- NiSi (MnP-type) (111) twin GB with B interstitials, GB solute coverage = 0.88 atoms nm⁻²: PBEsol (remark: not checked against measurements) minimum E<sub>seg</sub> with respect to an equivalent bulk NiSi site (negative if bound) -1.73 eV